Compound & Space group & Case & Functional & Remark & Surface energy σ [J/m²] \\
\hline
orthorhombic BaNiGa2(001) slab & Cmcm & 7.1 Å thick layer & HSE06 & doubtful: it includes the strain energy of another functional's geometry & 0.8 \\
LiBaP & P63/mmc & (11-20) surface, 9.0 Å film & HSE06 & - & 0.7 \\
VPt3 & Pm-3m & (311) surface, 3.5 Å film & PBEsol & - & 2.4 \\
cubic Cs2SeCl6 (cesium hexachloroselenate) & Fm-3m & (110)-oriented surface, 7.3 Å thick layer & PET-OMat-S (machine-learned potential) & - & 0.1 \\